SiMe3(NHSiMe3) adsorbed on hydroxylated monoclinic HfO2(001), with 7.6 bridging OH per nm², non-dissociative adsorption, θ = 0.95 nm⁻² by r2SCAN+rVV10 => minimum H-Hf distance between adsorbate H and surface Hf 2.75 Å, O-H(surf)···N hydrogen bond length (shortest, H···N) 1.95 Å, largest Δr(N–H) upon adsorption 0.014 Å